Calculated properties

Calculations on an O atom (bonded to 2 Si at 1.63 to 1.64 Å with an angle of 146°; 2.6 Å from the defect's centre; 4.5 Å into the amorphous SiO2 from the interface) at an O vacancy (charge 0; 3.0 Å into the amorphous SiO2 from the interface) in a stack of SiO2 on Si0.75Ge0.25(001) strained to Si with HSE06 ΔSCF (remark: atoms' shifts narrowly missed their lab check; one small model of the interface; the alloy is an ordered stand-in) yield an O 1s CLS vs. the same atom with the defect absent of -0.29 eV.

Calculations on an As-for-O substitution in quartz (silica) (P3221, trigonal) (charge -1, atom: O with 2 Si at 1.59 to 1.64 Å, 3.0 Å from the defect) with PBEsol ΔSCF on r²SCAN geometries (remark: such values missed their lab check) yield an O 1s core-electron binding energy shift (ΔCEBE) relative to the pristine lattice of -1.43 eV.

With PBEsol ΔSCF on r²SCAN geometries, we obtain for a Mg-for-Al substitution in α-alumina (charge -1, atom: O with 3 Al at 1.81 to 1.92 Å and 1 Mg at 1.95 Å, 1.9 Å from the defect) (remark: such values missed their lab check) an O 1s core-electron binding energy shift (ΔCEBE) relative to the pristine lattice of -0.85 eV.

Calculations on an O atom (bonded to 2 Si at 1.62 Å with an angle of 146°; 2.5 Å into the amorphous SiO2 from the Si/SiO2 interface at the channel's upper face) in a stack of film of Hf0.5Zr0.5O2 on SiO2-covered Si(001) with PBEsol ΔSCF on HSE06 geometries (remark: atoms' shifts narrowly missed their lab check; one small model of the interface) yield a ΔEB(O 1s) relative to the average inside the amorphous SiO2 on the upper channel face of -0.03 eV, an initial-state term of the O 1s XPS chemical shift, measured from the mean peak position within the amorphous SiO2 layer on the upper channel surface of -0.04 eV and a screening term in ΔEB(O 1s), with zero at the interior mean of the a-SiO2 film on the top surface of the channel of 0.01 eV.

With LAK ΔSCF on r²SCAN geometries, we obtain for an O atom (neighbours Ga at 1.92 Å (which has 4 O), In at 2.15 Å (5 O), Ga at 2.18 Å (5 O), In at 2.19 Å (5 O); 2.5 Å from the defect) at an O vacancy (charge +2; the missing O was bonded to 1 In and 2 Ga; nearest metals In at 2.2 Å, Ga at 2.7 Å, Ga at 2.8 Å, In at 3.3 Å and Ga at 3.5 Å) in amorphous In-Ga-Zn oxide (In:Ga:Zn = 1:4:1) (remark: not checked against measurements; a learned potential made the glass; without the cell's charged background, about 0.2 eV higher per unit of positive charge) an O 1s core-level binding energy shift relative to the O average in the defect-free film of 0.09 eV.

With PBEsol ΔSCF on r²SCAN+rVV10 geometries, we obtain for an O atom (in H2O4Ru; bonded to Ru, and to 2 Si of the surface; one of 2 alike) of reacted RuO4 (split into Ru (on Si), 2 × OH (with H from the slab, on Si) and 2 × O (on Si)) on Si(111) surface with each outermost Si atom capped by one H atom (surface coverage 0.87 nm⁻²) (remark: not checked against measurements; other products may be lower; less sure, as electrons probably drifted into a level that the hole pulls down) an O 1s core-level shift (CLS) from the line of O bound to Ru in gas-phase RuO4 of -3.01 eV.

With PBEsol ΔSCF on HSE06 geometries, we obtain for an O atom (bonded to 3 Hf at 2.14 to 2.24 Å and 1 In at 2.29 Å; 0.5 Å into the amorphous HfO2 from the interface) in a stack of a-HfO2/a-In3GaZn2O8 stack (remark: atoms' shifts narrowly missed their lab check; one small model of the interface; includes this model's interface dipole) a ΔEB(O 1s) referenced to the average line position inside the a-In3GaZn2O8 layer of 0.35 eV, an O 1s XPS shift (initial-state part, referenced to the average peak position inside the amorphous In3GaZn2O8 film) of 0.25 eV and a final-state part of the O 1s CLS (vs. a-In3GaZn2O8 interior mean) of 0.10 eV.

With r²SCAN ΔSCF, we obtain for an O atom (neighbours Ga at 1.83 Å (which has 4 O), In at 2.12 Å (5 O), In at 2.15 Å (5 O); 4.0 Å from the defect) at an O vacancy holding one H (charge +1; as H on metal; the missing O was bonded to 3 In; nearest metals In at 2.0 Å, In at 2.1 Å, In at 2.3 Å, Zn at 3.1 Å and In at 3.1 Å) in InGaZnO4 in the amorphous state (remark: not checked against measurements; a learned potential made the glass; without the cell's charged background, about 0.2 eV higher per unit of positive charge) an O 1s core-level binding energy shift relative to the O average in the defect-free film of -0.17 eV.

Calculations on an O atom (bonded to 3 Y at 2.15 to 2.18 Å; 5.2 Å into the amorphous Y2O3 from the interface) in a stack of a-Y2O3/a-SiO2 stack with PBEsol ΔSCF on HSE06 geometries (remark: atoms' shifts narrowly missed their lab check; one small model of the interface) yield a ΔEB(O 1s) referenced to the average line position inside the a-Y2O3 layer of -0.20 eV, an O 1s XPS shift (initial-state part, referenced to the average peak position inside the amorphous Y2O3 film) of -0.23 eV and a final-state part of the O 1s CLS (vs. a-Y2O3 interior mean) of 0.03 eV.

Calculations on Si on Y's site in cubic Y2O3 (Ia-3) (charge +1, on the Y site with 6 O at 2.25 to 2.33 Å, atom: O with 1 Si at 1.69 Å and 3 Y at 2.44 to 2.50 Å, 1.7 Å from the defect) with r²SCAN ΔSCF (remark: such values missed their lab check) yield an O 1s core-electron binding energy shift (ΔCEBE) relative to the pristine lattice of 1.43 eV, an initial-state O 1s binding-energy shift with respect to the pristine crystal of 1.02 eV and a final-state term of the O 1s CLS (referenced to the defect-free bulk) of 0.41 eV.

Calculations on a Ni-for-In substitution in bixbyite indium oxide (charge +1, on the In site with 6 O at 2.18 Å, atom: O with 1 Ni at 1.94 Å and 3 In at 2.21 to 2.27 Å, 1.9 Å from the defect) with PBEsol ΔSCF on r²SCAN geometries (remark: such values missed their lab check) yield an O 1s core-electron binding energy shift (ΔCEBE) relative to the pristine lattice of 0.33 eV.

Calculations on an O atom (of a hydroxyl; neighbours Zn at 2.01 Å (which has 4 O), In at 2.13 Å (6 O), In at 2.63 Å (5 O); H at 0.973 Å; 0.97 Å from the defect) at interstitial H (charge -1; as a hydroxyl; nearest metals In at 2.5 Å, Zn at 2.7 Å, In at 2.7 Å, In at 2.8 Å and In at 3.1 Å) in amorphous indium gallium zinc oxide with an atomic ratio of In:Ga:Zn = 3:1:1 with HSE06 ΔSCF on r²SCAN geometries (remark: a learned potential made the glass; it may ionize in a larger cell; metals trap two of the electrons, and in HSE06 such forms are almost never as stable as charge +1; includes a lasting rearrangement of the glass; without the cell's charged background, about 0.2 eV higher per unit of positive charge) yield an O 1s core-level binding energy shift relative to the O average in the defect-free film of 0.73 eV.

Calculations on an O atom (bonded to 1 Al at 1.82 Å and 2 Zr at 2.05 to 2.18 Å; 1.7 Å from the defect's centre; 1.3 Å into the amorphous ZrO2 from the interface) at an O vacancy (charge +1; spin moment 1 μB; 1.7 Å into the amorphous ZrO2 from the interface) in a stack of a-ZrO2/a-Al2O3 stack with r²SCAN ΔSCF on HSE06 geometries (remark: atoms' shifts narrowly missed their lab check; one small model of the interface; the mean of any spin-split line; includes a wider rearrangement of the stack; the carrier is trapped on other atoms nearby) yield an O 1s CLS vs. the same atom with the defect absent of -0.21 eV.

With HSE06 ΔSCF on r²SCAN geometries, we obtain for the Zr vacancy in baddeleyite (zirconia) (charge -4, atom: O with 2 Zr at 1.93 to 2.02 Å, 2.2 Å from the defect) (remark: such values missed their lab check) an O 1s binding energy shift with respect to the corresponding site in the pristine bulk of -1.56 eV and an O 1s XPS chemical shift vs. the mean of all oxygen sites in the defect-free crystal of -1.81 eV.

Calculations on an O atom (bonded to 3 Al at 1.75 to 1.85 Å; 7.1 Å into the amorphous Al2O3 from the interface) in a stack of Al2O3 on Si(001) with r²SCAN ΔSCF on HSE06 geometries (remark: atoms' shifts narrowly missed their lab check; one small model of the interface) yield a ΔEB(O 1s) referenced to the average line position inside the a-Al2O3 layer of 0.43 eV.

Calculations on an O atom (neighbours Zn at 2.02 Å (which has 4 O), In at 2.15 Å (5 O), In at 2.15 Å (6 O), In at 2.17 Å (5 O)) in amorphous In-Ga-Zn oxide (In:Ga:Zn = 1:1:2) (defect-free, quenched sample 2) with LAK ΔSCF on r²SCAN geometries (remark: not checked against measurements; a learned potential made the glass) yield an O 1s core-level binding energy shift relative to the O average in the defect-free film of 0.18 eV.

With HSE06 ΔSCF on r²SCAN geometries, we obtain for Si on Hf's site next to Si on Hf's site in HfZrO4 (Pc) (polar orthorhombic phase, Hf and Zr in alternate (001) planes, charge 0, atom: O with 1 Si at 1.71 Å and 2 Zr at 2.07 to 2.23 Å, 1.7 Å from the defect) (remark: such values missed their lab check) an O 1s binding energy shift with respect to the corresponding site in the pristine bulk of -0.42 eV and an O 1s XPS chemical shift vs. the mean of all oxygen sites in the defect-free crystal of -0.18 eV.

Calculations on a B-for-Si substitution paired with O at an interstitial site in β-silicon nitride (P63/m, hexagonal) (charge -1, atom: O with 1 N at 1.52 Å and 1 Si at 1.77 Å, part of the defect) with PBEsol ΔSCF on r²SCAN geometries (remark: such values missed their lab check) yield an O 1s core-level shift with respect to O_N in the +1 charge state of -3.12 eV.

With r²SCAN ΔSCF, we obtain for an O atom (neighbours Ga at 1.93 Å (which has 4 O), Zn at 1.96 Å (3 O), Zn at 1.97 Å (4 O), In at 2.25 Å (6 O); 2.26 Å from the defect) at an O vacancy (charge 0; the missing O was bonded to 2 In, 1 Ga and 1 Zn; nearest metals Zn at 1.8 Å, In at 1.8 Å, Ga at 2.3 Å, In at 2.6 Å and Zn at 3.3 Å) in amorphous indium gallium zinc oxide with an atomic ratio of In:Ga:Zn = 1:3:6 (remark: not checked against measurements; a learned potential made the glass; it may ionize in a larger cell) an O 1s core-level binding energy shift relative to the O average in the defect-free film of -0.12 eV.

With HSE06 ΔSCF on r²SCAN geometries, we obtain for an O atom (neighbours Zn at 2.02 Å (which has 4 O), Zn at 2.05 Å (4 O), Zn at 2.11 Å (4 O), In at 2.13 Å (5 O); 2.62 Å from the defect) at an O vacancy (charge 0; the missing O was bonded to 2 In, 1 Ga and 1 Zn; nearest metals In at 1.7 Å, Zn at 1.9 Å, In at 2.5 Å, Ga at 2.6 Å and Zn at 3.5 Å) in amorphous In-Ga-Zn oxide (In:Ga:Zn = 4:2:3) (remark: not checked against measurements; a learned potential made the glass; it may ionize in a larger cell) an O 1s core-level binding energy shift relative to the O average in the defect-free film of -0.54 eV.

Calculations on an O atom (neighbours Ga at 1.82 Å (which has 4 O), Zn at 2.07 Å (5 O), In at 2.10 Å (6 O); 2.65 Å from the defect) at interstitial H (charge -1; as H on metal; nearest metals In at 1.7 Å, In at 2.1 Å, In at 3.1 Å, Ga at 3.2 Å and Ga at 3.4 Å) in amorphous indium gallium zinc oxide with an atomic ratio of In:Ga:Zn = 4:1:1 with r²SCAN ΔSCF (remark: not checked against measurements; a learned potential made the glass; usually not the lowest form at this charge; without the cell's charged background, about 0.2 eV higher per unit of positive charge) yield an O 1s core-level binding energy shift relative to the O average in the defect-free film of -0.19 eV.

With PBEsol ΔSCF on HSE06 geometries, we obtain for an O atom (bonded to 1 Zn at 1.93 Å and 3 In at 2.15 to 2.21 Å; 2.5 Å from the defect's centre; 3.1 Å into the amorphous InGaZnO4 from the interface) at an O vacancy with added NH (charge 0; 1.2 Å into the amorphous InGaZnO4 from the interface) in a stack of a-Al2O3/a-InGaZnO4 stack (remark: atoms' shifts narrowly missed their lab check; one small model of the interface) a ΔEB(O 1s) referenced to the average line position inside the a-InGaZnO4 layer without the defect of -0.30 eV, a ΔE_init(O 1s) relative to the mean binding energy inside defect-free a-InGaZnO4 of -0.31 eV and an O 1s CLS, screening part (ref. mean line inside defect-free a-InGaZnO4) of 0.01 eV.

Calculations on an O atom (bonded to 2 Si at 1.62 to 1.63 Å with an angle of 146°; 5.5 Å into the amorphous SiO2 from the interface) in a stack of SiO2 film on the Si(110) substrate with HSE06 ΔSCF (remark: atoms' shifts narrowly missed their lab check; one small model of the interface) yield a ΔEB(O 1s) referenced to the average line position inside the a-SiO2 layer of 0.14 eV.

With HSE06 ΔSCF, we obtain for an O atom (bonded to 2 Si at 1.64 to 1.67 Å with an angle of 122°; 4.5 Å from the defect's centre; 0.9 Å into the amorphous SiO2 from the interface at the Si face (0001) of 4H-SiC) at an O vacancy (charge 0; 3.0 Å into the amorphous SiO2 from the interface at the Si face (0001) of 4H-SiC) in a stack of nitrided SiO2 on the polar faces of 4H-SiC (remark: atoms' shifts narrowly missed their lab check; one small model of the interface) a ΔEB(O 1s) referenced to the average line position inside the a-SiO2 layer without the defect of -0.67 eV.